Calculated properties

1. the reaction H2O* → OH* + H* on Ru(10-15) precovered with 1.8 acac per nm², 1.69 nm² cell, acac: acetylacetonate: optB88-vdW//rev-vdW-DF2 (remark: the same calculation in rev-vdW-DF2 missed its lab check on clean surfaces' barriers; any barrier to entering the layer is left out) energy of the transition state relative to the gas-phase reactant -0.15 eV